Computed values

PdNb₂S₆ [#12], 2D form, 2 layers | r²SCAN+D3(BJ) | cleaving energy 0.5 J/m^2
PtTe₂ [#186], 2D form, 1 layer | rVV10 | cleaving energy 0.5 J/m^2
TiS₂ [#12], 2D form, 3 layers | r²SCAN+D3(BJ) | cleaving energy 0.4 J/m^2
MnPdTe2 [R3m], sheet, 1 layer | r²SCAN+rVV10 | cleaving energy 0.4 J/m^2
TaMoReSe₆ [#8], 2D form, 1 layer | rVV10 | cleaving energy 0.5 J/m^2
Co₂Te₂ClBr [#25], 2D form, 2 layers | rVV10 | cleaving energy 0.4 J/m^2
AsSeCl [P63mc], sheet, 5 layers | r²SCAN+D3(BJ) | cleaving energy 0.5 J/m^2
TaPtSe₃Te [#8], 2D form, 2 layers | rVV10 | cleaving energy 0.5 J/m^2